First-principles data

Ba₄Cu₄P₂SbAs (space group Imm2) by r²SCAN (remark: doubtful: it includes the strain energy of another functional's geometry) → alloy formation enthalpy from the P6̄m2 parent compounds Ba₂Cu₂PAs and Ba₂Cu₂PSb 2.088 meV atom⁻¹